Simulation summary

Calculations on trigonal Al4Se3S [P3m1] (+3% biaxial strain in the (0001) plane, other dimensions held) with PET-OMAD-S+D3(BJ) (machine-learned potential) yield an E_strain of 14.92 meV per atom and an average in-plane normal stress (+ tensile, − compressive) of 3.302 GPa.
Calculations on tetragonal InGaSe2 [P4/ncc] with DFT-LDA (remark: doubtful) yield a volume per atom of 24 Å³/atom.
Calculations on monoclinic Cd2Al3InSe8 [C2] with GGA-PBE yield a hole effective mass (harmonic mean over directions) of 0.389 mₑ.
With PBE+D3(BJ), we obtain for In2SbAsSeTe5 [Pm] (+2% biaxial strain in the (001) plane) a volume per atom of 29 Å³/atom.